Computed values

| compound | symmetry | functional | result |
|---|---|---|---|
| Ba3O(TeO3)2 | C2/c | DFT-r2SCAN | calculated energy gap 2.82 eV |
| orthorhombic MgMnN2 | Pnma | DFT-r2SCAN | formation enthalpy -0.64 eV atom⁻¹ |